DFT results

1. InAl5As3P3 (space group P3m1), -2% equibiaxial strain in (0001): r2SCAN meta-GGA volume 21.9 Å³/atom
2. ordered W0.75Mo0.25Se2 (space group P-6m2), -1.2% equibiaxial strain in (0001): GFN1-xTB (tight binding) (remark: doubtful: it relaxed to a cell whose proportions differ from the given one's by over 8%) lowest optical phonon at the zone centre (negative if imaginary) 16.37 cm⁻¹